Calculated properties

Cu substituting for Si at the coincidence interface of B20 CoSi(001) with Ta-terminated WC-type TaN(0001), one solute atom per 1.54 nm², with TaN strained -0.5% and -1.5% to fit a 8:21 surface-cell match at 0° rotation | RPBE (remark: the same calculation in r2SCAN missed its lab check; an idealized interface, with no sites tried inside the TaN; the interface was relaxed in a higher electronic state; the host has moments that may be an artifact; the conductor would break within itself first) | change in Griffith work of interfacial separation per solute atom (Rice-Wang, negative if embrittling), solute on the CoSi fracture surface 0.66 eV